Computed values

r2SCAN+rVV10 predicts that a chemically disordered alloy of Ge(Se₁₋ₓOₓ)₂ (x = 0.0625) (I4̄2d) (remark: The cell didn't keep the structure that is given, since its atoms moved up to 0.9 Å from their sites, so its values are those of a distorted form) has an average Ge–Se bond length of 2.37 Å and an average Ge–O bond length of 1.79 Å.

r2SCAN meta-GGA gives a chemically disordered alloy of W₁₋ₓAuₓ (x = 0.75) (Im3̄m) (remark: The cell didn't keep the structure that is given, since its atoms lie 0.45 Å (rms) from their sites and it was strained by 13%, so its values are those of a distorted form) an average interatomic distance between bonded W atoms of 2.75 Å, an average W–Au bond length of 2.91 Å and an average interatomic distance between bonded Au atoms of 2.91 Å.

r2SCAN+rVV10 gives a chemically disordered alloy of BₓPd₁₋ₓN (x = 0.933) (P6₃/mmc) (remark: The cell didn't keep the structure that is given, since its atoms moved up to 1.4 Å from their sites and it was strained by 8%, so its values are those of a distorted form) an average B–N bond length of 1.45 Å and an average Pd–N bond length of 2.01 Å.

r2SCAN+U gives a chemically disordered alloy of LaVₓPd₁₋ₓO₃ (x = 0.25) (P2₁/c) (remark: The cell didn't keep the structure that is given, since it was strained by 6%, so its values are those of a distorted form) an average V–O bond length of 1.89 Å and an average Pd–O bond length of 2.05 Å.

r2SCAN+rVV10 gives a random alloy of Hg0.879Pb0.121Te (F-43m) (remark: The cell didn't keep the structure that is given, since its atoms moved up to 1.2 Å from their sites and it was strained by 5%, so its values are those of a distorted form; The semilocal gap was 0.21 eV narrower at other k-points than at the end members' valleys, so the gap is too wide by about that) an average Hg–Te bond length of 2.87 Å and an average Pb–Te bond length of 3.12 Å.

r2SCAN+U gives a chemically disordered alloy of Sr₂Cr₀.₅Al₀.₅TaO₆ (Fm3̄m) (remark: The cell didn't keep the structure that is given, since the atoms of one kind of site moved 0.14 Å together, so its values are those of a distorted form) an average Cr–O bond length of 1.97 Å and an average Al–O bond length of 1.92 Å.

r2SCAN+rVV10 gives a chemically disordered alloy of WₓPt₁₋ₓSe₂ (x = 0.85) (P6₃/mmc) (remark: The cell didn't keep the structure that is given, since its atoms moved up to 1.4 Å from their sites, so its values are those of a distorted form) an average W–Se bond length of 2.54 Å and an average Pt–Se bond length of 2.68 Å.

r2SCAN+rVV10 gives a random alloy of Pb0.933Cu0.067S (Fm-3m) (remark: The cell didn't keep the structure that is given, since its atoms moved up to 1.3 Å from their sites, so its values are those of a distorted form) an average Pb–S bond length of 2.96 Å and an average Cu–S bond length of 3.10 Å.

r2SCAN+rVV10 predicts that a chemically disordered alloy of PbₓZn₁₋ₓS (x = 0.745) (Fm3̄m) (remark: The cell didn't keep the structure that is given, since its atoms moved up to 0.9 Å from their sites, so its values are those of a distorted form) has an average Pb–S bond length of 3.00 Å and an average Zn–S bond length of 2.80 Å.

r2SCAN meta-GGA predicts that a chemically disordered alloy of (LaₓBi₁₋ₓ)₂Sn₂O₇ (x = 0.25) (Fd3̄m) (remark: The cell didn't keep the structure that is given, since the atoms of one kind of site moved 0.29 Å together, so its values are those of a distorted form) has an average La–O bond length of 2.56 Å and an average Bi–O bond length of 2.59 Å.

r2SCAN meta-GGA predicts that a chemically disordered alloy of La₃Nb₀.₅Sb₀.₅O₇ (Cmcm) (remark: The cell didn't keep the structure that is given, since the atoms of one kind of site moved 0.12 Å together, so its values are those of a distorted form) has an average Nb–O bond length of 2.00 Å and an average Sb–O bond length of 2.00 Å.

r2SCAN meta-GGA predicts that a chemically disordered alloy of ZnₓCu₁₋ₓWO₄ (x = 0.25) (P2/c) (remark: The cell didn't keep the structure that is given, since it was strained by 6%, so its values are those of a distorted form) has an average Zn–O bond length of 2.14 Å and an average Cu–O bond length of 2.11 Å.

r2SCAN meta-GGA gives a chemically disordered alloy of (GaₓAs₁₋ₓ)₂O₃ (x = 0.625) (C2/m) (remark: The cell didn't keep the structure that is given, since its atoms moved up to 1.5 Å from their sites, so its values are those of a distorted form) an average Ga–O bond length of 2.04 Å and an average As–O bond length of 2.21 Å.

r2SCAN meta-GGA gives a random alloy of Ga0.633Mo0.367As (F-43m) (remark: The cell didn't keep the structure that is given, since its atoms moved up to 1.0 Å from their sites, so its values are those of a distorted form) an average Ga–As bond length of 2.47 Å and an average Mo–As bond length of 2.54 Å.

r2SCAN+rVV10 predicts that a chemically disordered alloy of GeₓZn₁₋ₓSe (x = 0.625) (Pnma) (remark: The cell didn't keep the structure that is given, since its atoms moved up to 1.7 Å from their sites and it was strained by 10%, so its values are those of a distorted form; The semilocal gap was 0.05 eV narrower at other k-points than at the end members' valleys, so the gap is too wide by about that) has an average Ge–Se bond length of 2.61 Å and an average Zn–Se bond length of 2.44 Å.

r2SCAN+rVV10 predicts that a chemically disordered alloy of PbₓGe₁₋ₓSe (x = 0.622) (Fm3̄m) (remark: The cell didn't keep the structure that is given, since the atoms of one kind of site moved 0.12 Å together, so its values are those of a distorted form) has an average Pb–Se bond length of 3.06 Å and an average Ge–Se bond length of 2.95 Å.

r2SCAN+rVV10 predicts that a chemically disordered alloy of (SbₓIn₁₋ₓ)₂S₃ (x = 0.75) (Pnma) (remark: The cell didn't keep the structure that is given, since its atoms moved up to 1.0 Å from their sites, the atoms of one kind of site moved 0.91 Å together and it was strained by 12%, so its values are those of a distorted form) has an average Sb–S bond length of 2.79 Å and an average In–S bond length of 2.69 Å.

r2SCAN meta-GGA predicts that a chemically disordered alloy of MgₓPt₁₋ₓS (x = 0.733) (Fm3̄m) (remark: The cell didn't keep the structure that is given, since its atoms lie 0.33 Å (rms) from their sites, so its values are those of a distorted form) has an average Mg–S bond length of 2.67 Å and an average Pt–S bond length of 2.60 Å.

r2SCAN+rVV10 gives a random alloy of BN0.625P0.375 (P63/mmc) (remark: The cell didn't keep the structure that is given, since its atoms moved up to 1.5 Å from their sites, the atoms of one kind of site moved 0.48 Å together and it was strained by 20%, so its values are those of a distorted form) an average B–N bond length of 1.46 Å and an average B–P bond length of 1.88 Å.

r2SCAN+rVV10 gives a chemically disordered alloy of PbₓZn₁₋ₓSe (x = 0.756) (Fm3̄m) (remark: The cell didn't keep the structure that is given, since its atoms moved up to 1.0 Å from their sites, so its values are those of a distorted form) an average Pb–Se bond length of 3.09 Å and an average Zn–Se bond length of 2.94 Å.

r2SCAN meta-GGA predicts that a random alloy of Ga0.633P0.367N (P63mc) (remark: The cell didn't keep the structure that is given, since its atoms moved up to 2.7 Å from their sites, so its values are those of a distorted form; Its mixing energy is beyond any such alloy's, so the calculation probably failed) has an average Ga–N bond length of 1.98 Å and an average P–N bond length of 1.66 Å.

r2SCAN meta-GGA gives a random alloy of Ag3As0.25P0.75O4 (P-43n) (remark: The cell didn't keep the structure that is given, since the atoms of one kind of site moved 0.28 Å together, so its values are those of a distorted form) an average As–O bond length of 1.70 Å and an average P–O bond length of 1.55 Å.

r2SCAN+rVV10 predicts that a chemically disordered alloy of PbₓZn₁₋ₓTe (x = 0.933) (Fm3̄m) (remark: The cell didn't keep the structure that is given, since its atoms moved up to 1.3 Å from their sites, so its values are those of a distorted form) has an average Pb–Te bond length of 3.25 Å and an average Zn–Te bond length of 3.36 Å.